formula	case	functional	remark	result
Br-doped Σ5 (310)[001] symmetric tilt grain boundary of bcc Mo	areal solute density 1/0.78 nm⁻²	r2SCAN meta-GGA	not checked against measurements	E(solute at its most stable site on either fracture surface) − E(solute on a substitutional site in bulk Mo) -6.66 eV
interfacial Ge at coincident Mo(110)/TiN(001)	Γ = 1/0.84 atoms/nm², 12:10 interface supercell, twisted by 26.2°, TiN lattice strained -1.9% and -4.1%	r2SCAN meta-GGA	not checked against measurements; an idealized interface, with no sites tried inside the TiN; the fracture surfaces are metastable	free-surface segregation energy of a substitutional solute in bulk molybdenum, segregated to the TiN fracture surface (negative if bound) 0.72 eV